DFT results

PBEsol gives monoclinic Fe₃Sn₄ (space group C2/m) a shortest distance from Fe to its first shell of neighbours of 2.555 Å and a longest distance from Fe to its first shell of neighbours of 2.815 Å. PBEsol gives Li2HgSiSSe3 (space group Cm) a shear modulus (Hill average) of 14.69 GPa, a Young's modulus (Hill average) of 39.14 GPa, a Poisson's ratio (Hill average) of 0.333, a longitudinal speed of sound in a polycrystal of 3.554 km/s and a transverse speed of sound in a polycrystal of 1.779 km/s. r2SCAN predicts that tetragonal Ta₄CrFe₃ (space group I4/mmm) (ordered, space group I4/mmm, 50% unlike pairs) has a net magnetic moment of 0.3 μB per atom. HSE06 gives β-manganese pyrovanadate (space group C2/m) ((001) biaxial strain, ε = -1.6%) a lowest optical phonon at the zone centre (negative if imaginary) of 79.58 cm⁻¹. r2SCAN+D3(BJ) gives VCdI4 (space group C2/m) a volume of 34 Å³ per atom. AM05 gives tetragonal NiCuZn₂Se₄ (space group I4̄2m) a theoretical band gap of 0.0 eV. r2SCAN predicts that Y3GaO6 (space group Cmc21) (at 2.5 GPa) has a longest distance from Y to its first shell of neighbours of 2.545 Å and a change in volume of -1.589 %. LDA gives tetragonal Tl₂PbF₂I₄ (space group I4/mmm) (remark: doubtful: the gap is so narrow that the bands may be inverted) a mean electron effective mass of 0.32 electron masses.